Computed values

vdW-DF-cx predicts that a Ru$_\text{Mo}$ center in hexagonal MoP (1 in 27) (remark: doubtful: it includes the strain energy of another functional's geometry) has a substitution energy of 0.96 eV.

HSE06 hybrid DFT predicts that a Pt$_\text{Au}$ center in hexagonal BaAuCu in P$\bar{6}$m2, no. 187 (1 in 8) (remark: doubtful: it includes the strain energy of another functional's geometry) has a substitution energy of -0.37 eV.

DFT (PBEsol) gives a Lu$_\text{Sc}$ center (next to 1 Fe, 6 Sc and 7 Zn) in monoclinic Sc$_6$FeZn$_5$ in C2/m, no. 12 (1 in 12) a substitution energy of 0.19 eV.

DFT (PBEsol) predicts that a Cd$_\text{Ir}$ center in L12 NbIr$_3$ (1 in 24) has a substitution energy of 2.07 eV.

r2SCAN meta-GGA predicts that Cl substituting for S in beta-HgS in F-43m (1 in 16) (remark: doubtful) has a substitution energy of -0.42 eV.

r2SCAN meta-GGA predicts that Zn substituting for Mg in Mg2YPd5 in I4/mmm (1 in 8) has a substitution energy of 0.13 eV.

DFT (PBEsol) predicts that an Ag$_\text{Al}$ center in double perovskite Sr$_2$AlTaO$_6$ in Fm$\bar{3}$m, no. 225 (1 in 4) has a substitution energy of 9.50 eV.

r²SCAN+SOC predicts that a Ga$_\text{Zn}$ center (4-fold site) in monoclinic Ba$_2$Zn$_3$In$_2$ in C2/m, no. 12 (1 in 12) (remark: doubtful: it includes the strain energy of another functional's geometry) has a substitution energy of -0.49 eV.

DFT-LDA predicts that an Ir$_\text{Sn}$ center in orthorhombic Ca$_2$SnO$_4$ in Pbam, no. 55 (1 in 4) (remark: doubtful: it includes the strain energy of another functional's geometry) has a substitution energy of 3.66 eV.

PET-MAD-S 1.6 (machine-learned potential) predicts that a Ga$_\text{Si}$ center (site 2 of 2) in orthorhombic Co$_6$Hf$_2$ZrSi$_6$ in Fmmm, no. 69 (1 in 18) has a substitution energy of 1.10 eV.

r²SCAN+SOC gives Hf substituting for Sc in Sc2Pd4ZnIn in R-3m (1 in 8) (remark: doubtful: it includes the strain energy of another functional's geometry) a substitution energy of 0.48 eV.

DFT-LDA gives Sb substituting for Si (site 6 of 14) in GeSi7 in P1 (1 in 28) (remark: doubtful: it includes the strain energy of another functional's geometry) a substitution energy of 0.85 eV.